When C on Si's site next to F on C's site in 4H-SiC (P63mc) (4H polytype, charge -3, on the Si site with 4 C at 1.89 to 1.90 Å) is calculated with r²SCAN (remark: such values missed their lab check), the initial-state C 1s core-level binding energy shift relative to the pristine crystal for an atom 1.4 Å from the defect center is 0.21 eV, the initial-state C 1s core-level binding energy shift relative to the pristine crystal for an atom 2.4 Å from the defect center is -3.08 eV, the initial-state C 1s core-level binding-energy shift relative to the perfect crystal, averaged over 2 atoms 2.5 Å from the defect center is -3.04 eV, the initial-state Si 2p core-level binding-energy shift relative to the perfect crystal, averaged over 3 atoms 2.6 Å from the defect center is -1.10 eV, the initial-state Si 2p core-level binding energy shift relative to the pristine crystal for an atom 3.0 Å from the defect center is -1.47 eV and the initial-state Si 2p core-level binding-energy shift relative to the perfect crystal, averaged over 3 atoms 3.1 Å from the defect center is -1.52 eV.